A neutral interstitial hydrogen atom in La2Rh3Al (R-3m) (relative to the pure elements, supercell of 24 atoms) was studied in HSE (remark: doubtful: it includes the strain energy of another functional's geometry), where its defect formation energy equals -0.1 eV.
Within LDA, a cadmium-on-indium substitution in MgIn2Bi (P4/mmm) (1 of 16 replaced) (remark: doubtful) is found to have a density of states within about 0.4 eV of the Fermi level of 0.417 states/eV per atom.
Within optB88-vdW, TiCr2 (Fd-3m) is found to have a density of states within about 0.4 eV of the Fermi level of 0.724 states/eV per atom.
C3Sn3Si2 (Cm) was studied in r²SCAN, where its energy of formation equals 0.6 eV per atom.
A neutral Ga-on-Se antisite in TlSe-type InGaSe2 (I4/mcm) (32-atom cell) was studied in r²SCAN, where its density of states within about 0.4 eV of the Fermi level equals 0.110 states/eV per atom.
Within r²SCAN, the (1 1 0) Mn2Fe3Pd3Ni2 surface (P4mm) (t_film = 5.7 Å) (remark: not the ground state; doubtful) is found to have a spin polarisation near the Fermi level of -45.42 %.
Within r2SCAN+SOC, the (11-20) ordered In0.25Al0.75P0.5As0.5 surface (R3m) (t_film = 4.0 Å) (remark: doubtful: it includes the strain energy of another functional's geometry) is found to have a surface energy of 0.7 J/m².
Within GGA-PBEsol, a selenium-on-tellurium substitution in Pd7GaAs2Te2 (I4/mmm) (1 of 4 replaced) is found to have a density of states within about 0.4 eV of the Fermi level of 0.323 states/eV per atom.
Within LDA, the (110) surface of Y8Zn2In (C2/m) (14.4 Å film) is found to have a density of states within about 0.2 eV of the Fermi level of 1.178 states/eV per atom.
A neutral oxygen-site vacancy (next to 1 U) in a sheet of UB2O6 (relative to the pure elements, supercell of 27 atoms) was studied in r²SCAN (remark: doubtful: it includes the strain energy of another functional's geometry), where its defect formation energy equals 4.0 eV.
Within r²SCAN, ZnSnSb2 (I-42d) is found to have a lattice constant a of 6.311 Å and a lattice constant c of 12.67 Å. Experiment gives it a = 6.273, c = 12.546 Å (chalcopyrite, 298 K).
The (100) surface of LaTiSb2 (P4/nmm) (12.7 Å film) was studied in HSE, where its work function equals 3.7 eV.
Within optPBE-vdW, the (1 0 0) Pb3SSe2 surface (P21/m) (t_film = 14.8 Å) is found to have an ionization potential of 5.0 eV.
A neutral cobalt-site vacancy in YHfCo4 (F-43m) (simulation box of 24 atoms) was studied in GGA-PBEsol, where its density of states within about 0.4 eV of the Fermi level equals 1.225 states/eV per atom, its spin polarisation near the Fermi level equals -31.27 % and its largest spin moment on one atom equals 0.785 μB.
ordered Sc3Mg0.5Zn0.5O (Fm-3m) was studied in r²SCAN, where its bulk modulus equals 99 GPa.
LiYCu2P2 (P-3m1) was studied in GGA-PBEsol, where its volume equals 14 Å³ per atom.
Within GGA-PBEsol, a neutral Si vacancy in MgZn3Si2O8 (C2) (28-atom cell, from the pure elements) is found to have a defect formation energy of 14.8 eV.
the (1 0 0) Fe4Co3Pd surface (I4/mmm) (t_film = 3.8 Å) was studied in HSE, where its work function equals 4.6 eV.
the (10-10) Mg4NiAu2 surface (R-3m) (t_film = 5.2 Å) was studied in HSE (remark: doubtful: it includes the strain energy of another functional's geometry), where its surface energy equals 1.1 J/m².
A sheet of LaAuSTe (R-3m) (2 layers) was studied in rVV10, where its calculated band gap equals 0.0 eV.
A carbon-on-nitrogen substitution in La3NTe3 (C2/m) (1 of 4 replaced) was studied in MACE-MPA-0 (machine-learned potential), where its substitution energy equals 3.4 eV.
Within r2SCAN-L, the neutral oxygen self-interstitial in Sc2BiO (P4/nmm) (simulation box of 32 atoms) is found to have a density of states within about 0.4 eV of the Fermi level of 0.409 states/eV per atom.
Within r2SCAN+rVV10, the (10-10) surface of NiZn2Al6 (P-62m) (11.9 Å film) is found to have a density of states within about 0.2 eV of the Fermi level of 0.321 states/eV per atom.
Within LDA, a tin-on-arsenic substitution (site 2 of 2) in Ca8As5S (I-4) (1 of 10 replaced) (remark: doubtful: it includes the strain energy of another functional's geometry) is found to have a substitution energy of 1.7 eV.